Compound & Space group & Case & Theory & Remark & ¹⁷O quadrupolar coupling constant C$_Q$ [MHz] & Voronoi spin population of the atom [electrons] \\
\hline
monoclinic ZrO2 & P21/c & Y on Zr's site, charge 0, spin 1/2, about C1 symmetry, nucleus: O with 2 Zr at 2.00 to 2.12 Å and 1 Y at 2.17 Å, 2.89 Å from the atom with the most spin & r2SCAN on HSE06 geometries & a lower, rearranged state exists & -1.12 & 0.047 \\